{"formula": "ZrCo2P2", "sg": "I4/mmm", "xc": "GGA-PBEsol", "magnetic moment [μB per atom]": 0.20}
{"formula": "GeBiS", "sg": "C2/m", "xc": "MS0", "DOS within ~0.2 eV of E_F [states/eV per atom]": 0.153}
{"formula": "NiAs-type TiTe", "xc": "GGA-PBEsol", "lowest zone-center optical phonon frequency (negative if imaginary) [cm⁻¹]": 130.1}
{"formula": "Fe6CN2", "sg": "P-31m", "xc": "optB88-vdW", "magnetic moment [μB per atom]": 0.95}
{"formula": "LuAuO2", "sg": "R-3m", "xc": "r2SCAN+D3(BJ)", "computed direct band gap [eV]": 2.946}
{"formula": "Sc4Ag2MgAl", "sg": "R-3m", "xc": "r²SCAN", "cell parameter a [Å]": 4.885, "unit-cell parameter c [Å]": 24.03, "crystal density [g/cc]": 4.481, "average nearest-neighbor distance ⟨d_NN⟩ [Å]": 2.937, "minimum first-shell distance around Ag [Å]": 2.920, "longest Ag bond length in the first coordination shell [Å]": 3.543}
{"formula": "AgCu7", "sg": "P2/m", "xc": "PET-OMat-S (machine-learned potential)", "lowest zone-center optical phonon frequency (negative if imaginary) [cm⁻¹]": 57.12}
{"formula": "CrIr4", "sg": "I4/m", "case": "in the CrCo4 lattice", "xc": "r²SCAN", "computed energy gap [eV]": 0.00}